We ran HSE06 on r2SCAN geometries on an In atom (bonded to 6 O; 2.93 Å from the defect) at interstitial H (charge -1; as a hydroxyl; nearest metals Ga at 2.5 Å, In at 2.5 Å, In at 2.9 Å, In at 2.9 Å and Ga at 2.9 Å) in a-In-Ga-O (cation ratio In:Ga = 2:1) (remark: such values missed their lab check, which had only other elements; a learned potential made the glass; metals trap two of the electrons, and in HSE06 such forms are almost never as stable as charge +1; includes a lasting rearrangement of the glass) and found that its QCC C_Q for In-115 is 276 MHz.